First-principles data

[harmonic transition-state theory on rev-vdW-DF2] decomposition of chemisorbed or physisorbed COH to surface-bound CO and H on Al/Ru-terminated RuAl(110) (remark: this method missed its lab check on barriers): log10 of the forward rate constant in s⁻¹ at 200 °C = 5.7, log10 of the forward rate constant in s⁻¹ at 300 °C = 7.0, log10 of the forward rate constant in s⁻¹ at 400 °C = 7.9, common logarithm of the rate constant of the back reaction in s⁻¹ per site, at 300 °C and unit coverages = -3.9
[HSE] monoclinic ZrO₂ (P2₁/c), F(O)–F(O) pair, charge +1, spin 1/2, on the O site with 3 Zr at a mean 2.09 Å and the O site with 3 Zr at a mean 2.09 Å, about C1 symmetry, nucleus: O with 4 Zr at 2.13 to 2.30 Å, 2.13 Å from the atom with the most spin: smallest-magnitude principal value of the ¹⁷O hyperfine tensor = 7.03 MHz, principal component of A(¹⁷O) with the second-largest magnitude = 9.57 MHz, oxygen-17 hyperfine interaction tensor eigenvalue farthest from zero = -13.8 MHz, core contribution to the ¹⁷O Fermi contact term = 3.71 MHz
[GGA-PBEsol] bare Mo(110), band of the bend of CH bonded to two C and two Mo (mixed with the skeletal bend at CH bonded to two C and two Mo; the 7th highest in wavenumber of 7 such; 3 modes per cell) at the reacting site after the step RuCp2 → Ru(C5H5)* + C5H5*, 1.1 nm² cell (remark: such values missed their lab check in r2SCAN+rVV10; the product may have lower forms): intensity-weighted average harmonic wavenumber = 728 cm⁻¹
[ωB97M-V/SMD//B3LYP-D4] cleavage of the Si–Ge bond by aqueous NH₂O⁻ in the Si(GeH₃)₂(OH)-GeH₃ cluster model of SiGe, explicit solvation by 3 further H2O, 1 mol dm⁻³ etchant, by an associative mechanism (remark: this method missed its lab check): reactant complex (RC) electronic energy relative to infinitely separated reactants = -88.1 kJ mol⁻¹, relative electronic energy of TS1 (Si–O formation and H transfer, separated reactants set to zero) = -52.8 kJ mol⁻¹, electronic energy of the first intermediate (adduct) relative to the separated reactants = -79.1 kJ mol⁻¹, Eel(INT2, bond cleaved, new group on the center) − Eel(separated reactants) = -78.3 kJ mol⁻¹, relative electronic energy of TS3 (H transfer, separated reactants set to zero) = -58.8 kJ mol⁻¹, electronic energy ΔE of the product complex referenced to the free reactants = -144.0 kJ mol⁻¹
[rev-vdW-DF2] a parallel bilayer of WS2 sliding from AbA BcB to AbA CaC stacking, sites lettered from the bottom, anions in capitals (remark: not checked against measurements): critical shear stress for interlayer sliding = 488 MPa
[transition-state theory on rev-vdW-DF2//r2SCAN+rVV10] α-cristobalite SiO2(101) with 4.9 single silanols per nm², reaction O-Co(C5H5)* + iPrOH → O-Co(OiPr)* + CpH (co-reactant's ligand exchange; following O-H* + CoCp2 → O-Co(C5H5)* + CpH; the grafted Co is bonded to one O and one OH of the surface), 1.63 nm² cell (remark: r2SCAN+rVV10 missed its lab check on barriers; a second program differs on some of this step's energies; its electronic state is in doubt; the products lie above the transition state; the reference surface isn't in its lowest form; the reference surface relaxed to a lower form): log k (base 10, s⁻¹) referenced to the adsorbed state, T = 100 °C = -1.8, log k (base 10, s⁻¹) referenced to the adsorbed state, T = 200 °C = 1.1, log k (base 10, s⁻¹) referenced to the adsorbed state, T = 300 °C = 3.0, log k (base 10, s⁻¹) referenced to the adsorbed state, T = 400 °C = 4.3
[r²SCAN] amorphous In-Ga-Zn-O (In:Ga:Zn = 1:4:1), O atom (bonded to 1 In and 2 Ga; 3.52 Å from the defect) at an O vacancy holding one H (charge +1; as H on metal; the missing O was bonded to 1 In and 2 Ga; nearest metals Ga at 2.0 Å, In at 2.1 Å, Ga at 2.2 Å, Ga at 3.1 Å and In at 3.6 Å) (remark: not checked against measurements; a learned potential made the glass; without the cell's charged background, about 0.2 eV higher per unit of positive charge; with the core hole its sign may differ): initial-state O 1s core-level binding energy shift relative to the O average in the defect-free film = -0.13 eV, change in the atom's initial-state O 1s binding energy on introducing the defect = -0.23 eV
[r²SCAN] Cd at the (11-21)[1-100] symmetric tilt grain boundary of hcp Ti, segregation site: most compressed Ti, boundary area per solute atom = 0.74 nm² (remark: this method missed its lab check): E_seg vs. substitutional solute in bulk Ti (E_seg < 0: segregation favored) = 0.08 eV